Compound	Symmetry	System	Functional	Remark	Result
Mg_Si at the (211) twin boundary in C11b WSi2	-	solute coverage of one atom per 0.85 nm²	r2SCAN	not checked against measurements	Rice-Wang change in the work of separation per solute atom (negative if embrittling) (solute left where the cleavage finds it) 0.83 eV; change in the work of separation per area (solute left where the cleavage finds it) 0.16 J/m²; free-surface segregation energy from a substitutional site in bulk WSi2 (negative if bound) (solute left where the cleavage finds it) -0.37 eV
cubic Y2O3	Ia-3	F on O's site next to N on O's site, charge +1, spin 1/2, about C1 symmetry, nucleus: O with 4 Y at 2.26 to 2.35 Å, 3.02 Å from the atom with the most spin	HSE06	-	isotropic ¹⁷O hyperfine coupling a -9.86 MHz; axial ¹⁷O hyperfine coupling b (A∥ = a + 2b) -5.27 MHz; quadrupole coupling eQVzz/h of ¹⁷O 0.68 MHz; field-gradient asymmetry η 0.33; net spin on the atom (in its Voronoi cell) 0.031 electrons; net s spin on the atom (in its PAW sphere) 0.001 electrons
In interstitial in a-Zr41Si11N48	-	largest interstitial voids as initial sites, relaxed, arithmetic mean over sites	RPBE on r2SCAN geometries	not checked against measurements; a learned potential made the glass; the glass settled further at some sites	solution energy (against bulk In) 1.66 eV
amorphous 1:4:1 indium-gallium-zinc oxide	-	O atom (bonded to 1 In and 2 Ga; 3.84 Å from the defect) at an O vacancy (charge +2; the missing O was bonded to 2 Ga and 1 Zn; nearest metals Ga at 1.9 Å, Zn at 2.1 Å, Ga at 2.6 Å, Ga at 3.4 Å and Ga at 3.4 Å)	r2SCAN	not checked against measurements; a learned potential made the glass; includes a lasting rearrangement of the glass; without the cell's charged background, about 0.2 eV higher per unit of positive charge; with the core hole its sign may differ	initial-state O 1s binding-energy shift (relative to its element's mean in the defect-free film) -0.28 eV; initial-state O 1s binding-energy shift (relative to the same atom without the defect) 0.01 eV
HCOOH on EtCp-precovered Mo(110) (2.3 EtCp/nm²)	-	1.75 nm² of surface per periodic cell	r2SCAN+rVV10//rev-vdW-DF2	the same calculation in rev-vdW-DF2 missed its lab check on clean surfaces; the clean surface's cell may differ in width	change in adsorption energy from the clean surface (positive if weaker) 0.23 eV
Ir	Fm-3m	cleavage through a sheet of Mo on Ir sites in the (111) plane, 3.91 Mo per nm² or 1 per 4 primitive cells of the plane, neutral cell, cut between atomic planes 2.22 Å apart	r2SCAN	-	rigid separation energy (at a rigid opening of 0.25 Å) 0.571 J/m²; rigid separation energy (at a rigid opening of 0.45 Å) 1.409 J/m²; rigid separation energy (at a rigid opening of 0.65 Å) 2.263 J/m²; rigid separation energy (at a rigid opening of 0.9 Å) 3.176 J/m²; rigid separation energy (at a rigid opening of 1.4 Å) 4.371 J/m²; rigid separation energy (at a rigid opening of 2.2 Å) 5.124 J/m²
aqueous species Sn(C3H3O4)(H2O)3⁺	-	seesaw, singlet, ligand bound by 1 carboxyl O, protonated at carboxyl O; ligand, in any protonation state: malonate	B3LYP-D4/C-PCM with 12 explicit outer waters	-	mean bond length from Sn to the ligand's carboxyl O 2.516 Å; mean bond length from Sn to water 2.302 Å; number of hydrogen bonds donated to the outer waters 5; number of hydrogen bonds accepted from the outer waters 4
gas-phase ligand exchange between Hf(CH3O)4 and GeH4 to form HfH(CH3O)3 and GeH3OCH3	-	-	r2SCAN-D4//ωB97X-D3(BJ)	not checked against measurements	reaction enthalpy at 298 K 142.7 kJ/mol
amorphous In-Ga oxide (In:Ga = 1:2)	-	15 O atoms (those within 4 Å of the defect) at an O vacancy holding one H (charge -1; as H on metal; the missing O was bonded to 1 In and 3 Ga; nearest metals Ga at 1.7 Å, Ga at 1.9 Å, Ga at 2.2 Å, In at 2.5 Å and Ga at 3.4 Å)	r2SCAN	not checked against measurements; a learned potential made the glass; it may ionize in a larger cell; metals trap two of the electrons, and in HSE06 such forms are almost never as stable as charge +1; without the cell's charged background, about 0.2 eV higher per unit of positive charge	mean initial-state O 1s binding-energy shift (relative to the same atoms without the defect) 0.01 eV
SiC	P63mc	Sn on Si's site at the Si core of the Frank partial of vacancy type, 4H polytype, Burgers vector 1/4[0001], line along ⟨11-20⟩, fault plane (0001), lowest core structure found, one defect per 12.3 Å of line	HSE06 on r2SCAN geometries	not checked against measurements	most stable charge state (at the core, Fermi level at mid-gap) 0.00 e; most stable charge state (in the bulk, Fermi level at mid-gap) 0.00 e; transition level above the bulk valence band (+2/0, at the core) 0.88 eV
Si2N2O (disilicon dinitride oxide)	Cmc21	vanadium at the Si position, net magnetization 0 μB (q = +1), 1 μB (q = 0)	HISS	such barriers missed their lab check, and real ones can be far lower	classical capture barrier from the configuration-coordinate curves (hole capture at charge 0) 0.13 eV; Marcus capture barrier (hole capture at charge 0) 0.12 eV
an extra Ru atom in amorphous ZnSnO3	-	charge +4, Fermi level at mid-gap, mean over cells' lowest sites	HSE06 on r2SCAN geometries	not checked against measurements; a learned potential made the glass; charge or spin leaves the guest in some cells; an electronic state is unsure; this method may prefer other sites	solution energy (against a free Ru atom) -6.94 eV